Calculations on In substituting for Al in Pt3Al (P4/mbm) (1 in 8) with vdW-DF-cx (remark: doubtful: it includes the strain energy of another functional's geometry) yield a substitution energy of 1.66 eV.
Calculations on an As-on-Cd substitution in Cu₂CdSnTe₄ (I4̄2m, tetragonal) (1 of 4 replaced) with HSE06 yield a substitution energy of 2.60 eV.
With r²SCAN+D3(BJ), we obtain for a P-on-Se substitution (site 2 of 6) in HfZrTaSe₆ (P3m1, trigonal) (1 of 24 replaced) a substitution energy of 1.96 eV.
With MACE-MPA-0+D3(BJ) (machine-learned potential), we obtain for a Ti-on-In substitution in delafossite silver indium oxide (R3̄m, rhombohedral) (1 of 7 replaced) a substitution energy of -3.90 eV.
With r²SCAN, we obtain for F substituting for O (next to 2 W) in WTiO4 (Pmc21) (1 in 16) a substitution energy of 0.87 eV.
Calculations on a Na-on-Cs substitution in CsK₂Au₃Sb₂ (R3̄m, rhombohedral) (1 of 4 replaced) with HSE06 (remark: doubtful: it includes the strain energy of another functional's geometry) yield a substitution energy of 0.73 eV.
Calculations on Nb substituting for Ti in TiCu2Al (Fm-3m) (1 in 8) with PET-OMAD-S (machine-learned potential) yield a substitution energy of 0.86 eV.
With HSE06, we obtain for Tl substituting for Al (site 2 of 4) in ScHf3Al8 (Cm) (1 in 24) a substitution energy of 1.73 eV.
With HSE06, we obtain for a Cl-on-C substitution (next to 3 Al and 3 Zr) in Al₄Zr₂C₅ (R3̄m, rhombohedral) (1 of 20 replaced) a substitution energy of -0.17 eV.
With r²SCAN+SOC, we obtain for Cd substituting for Al (site 1 of 3) in AgAl5 (P4/mmm) (1 in 20) (remark: doubtful) a substitution energy of 0.80 eV.
Calculations on a Se-on-Te substitution (site 2 of 4) in W₃VS₄Te₄ (P3m1, trigonal) (1 of 16 replaced) with HSE06+D3(BJ) (remark: doubtful: it includes the strain energy of another functional's geometry) yield a substitution energy of -0.93 eV.
With GGA-PBEsol, we obtain for a Ni-on-Zn substitution in Ti₂ZnN (P6₃/mmc, hexagonal) (1 of 8 replaced) a substitution energy of 0.59 eV.
With vdW-DF-cx, we obtain for an Al-on-Zn substitution (site 1 of 4) in Zn₆SeTe₅ (Pmm2, orthorhombic) (1 of 12 replaced) (remark: doubtful: it includes the strain energy of another functional's geometry) a substitution energy of 0.79 eV.
Calculations on P substituting for S (site 1 of 3) in Ga4TeS3 (Cm) (1 in 12) with r²SCAN+D3(BJ) yield a substitution energy of 1.70 eV.
Calculations on Hg substituting for Ga (next to 1 As and 3 P) in Ga3P2As (P63mc) (1 in 24) with MACE-MPA-0 (machine-learned potential) yield a substitution energy of 1.33 eV.
With r²SCAN, we obtain for an As-on-Te substitution (3-fold site) in BaScAuTe₃ (Cmcm, orthorhombic) (1 of 18 replaced) (remark: doubtful) a substitution energy of 0.99 eV.